DFT results

compound & symmetry & method & ρ [g/cm^3] & formation energy with respect to competing phases [meV atom⁻¹] & E_coh [eV per atom] & density of states at the Fermi level [per eV per atom] & experiment \\
\hline
Cr3B4 & Immm & GGA-PBE & 5.93 & 24 & 5.80 & 0.68 & density = 5.76 g/cm³ (theoretical density) \\